{"compound": "CuAg2F4", "space_group": "Cmce", "system": "biaxially strained by +1% in the (001) plane", "method": "SCAN", "magnetic moment [μB per atom]": 0.14}